r²SCAN predicts that HfCoCu [Cmcm] has a C_abs/V of a small sphere in water (400–700 nm) of 13 μm²/μm³ and a C_abs/V of a small sphere in water (700–1350 nm) of 4.9 μm²/μm³.

r²SCAN predicts that lanthanum orthoantimonate [P21/c] has an energy above the ground-state hull of 0.0 meV atom⁻¹, an atomisation energy per atom of 5.55 eV/atom, a theoretical density of 6.53 g/cm3 and an energy of formation including the spin-orbit interaction of -2.574 eV/atom.

r²SCAN+rVV10 predicts that KHgAsSe3 [P21/m] has a Vzz at the K nucleus of -0.81 ×10²¹ V/m², a potassium electric field gradient (EFG) asymmetry parameter of 0.04, a magnitude of e²qQ/h at the K site of 1.18 MHz, a highest NQR transition frequency for K of 0.589 MHz, a Vzz at the As nucleus of -12.0 ×10²¹ V/m² and an arsenic electric field gradient (EFG) asymmetry parameter of 0.19.

r²SCAN gives Mn3Ga4 [C2/m] a Drude plasma frequency of 3.15 eV, a √⟨v_F²⟩ of 3.81 ×10⁵ m/s, a product of electrical resistivity ρ and carrier mean free path λ of 20.4 ×10⁻¹⁶ Ω m², a minimum plasma frequency of 2.22 eV, a maximum plasma energy ħω_p of 3.57 eV and a product of bulk resistivity and mean free path (ρ0λ) along the optimal axis of 16.1 ×10⁻¹⁶ Ω m².